Calculated properties

Compound & Symmetry & System & Theory & Result \\
\hline
Sr₂Ga₂Al & C2/m & - & MACE-MPA-0 (machine-learned potential) & cell volume per atom 27.2 Å³ per atom \\
Mo₃Ru₂Ni & P6̄m2 & (112̄0) slab, 6.8 Å thick film & HSE06 & DOS within ~0.2 eV of EF 0.582 states/eV per atom \\